DFT results

At the r2SCAN+D4 level, LiCl·H2O in No. 51 shows a total magnetic moment per atom of 0.00 μB/atom.
According to PBE, La3Cd2I in P4/mmm has a total magnetic moment per atom of 0.01 μB/atom.
According to r2SCAN, MgYb in No. 221 has a total magnetic moment per atom of 0.00 μB/atom.
At the r2SCAN level, AuLi2F5 in No. 130 shows a total magnetic moment per atom of 0.00 μB/atom.
According to r2SCAN, RhMnMg2 in No. 225 has a total magnetic moment per atom of 0.00 μB/atom.
At the r2SCAN+rVV10 level, Bi2C40(CO3)3 in R3 shows a total magnetic moment per atom of 0.00 μB/atom.
At the r2SCAN+U+rVV10 level, MoTl3Cl5 in No. 11 shows a total magnetic moment per atom of 0.00 μB/atom.
According to r2SCAN, AcF3 in No. 194 has a total magnetic moment per atom of 0.00 μB/atom.